Simulation summary

gaseous AuMe(py), py: pyridine
functional: PBE0-D3(BJ)
Au-C bond length (central atom to ligand): 2.013 Å
Au-N bond length (central atom to ligand): 2.114 Å
central Au atomic charge from intrinsic atomic orbitals: 0.24 e
Q$_{Bader}$ of the central Au: 0.08 e

gaseous AuMe(PF3), name: methyl(trifluorophosphine)gold
functional: ωB97X-D3(BJ)
distance between the gold and carbon atoms: 2.061 Å
distance between the gold and phosphorus atoms: 2.226 Å
C-Au-P bond angle: 180 °

gaseous AuMe(PH3), name: methyl(phosphine)gold
functional: ωB97X-D3(BJ)
distance between the gold and carbon atoms: 2.065 Å
distance between the gold and phosphorus atoms: 2.282 Å
C-Au-P bond angle: 180 °